DFT results

compound  space group  case  method  result
α-Ge3N4  -  S incorporated on the N sublattice (S_N) (site 3 of 4), 1 out of 16  r2SCAN  a-axis lattice constant 8.266 Å; cell parameter along the c axis 6.020 Å; avg. dopant–NN distance (3 neighbors) 2.344 Å; change in average atomic volume 2.951 %
HfNiSi4  R-3m  -  PBEsol  a-axis lattice constant 3.676 Å; cell parameter along the c axis 23.56 Å; D_calc 6.316 g cm⁻³; average nearest-neighbor distance ⟨dNN⟩ 2.373 Å; min. internuclear distance 2.274 Å